First-principles data

| Compound | Symmetry | Theory | Formation enthalpy [eV per atom] |
|---|---|---|---|
| LuAg2 | I4/mmm | PET-OMAD-S (machine-learned potential) | -0.32 |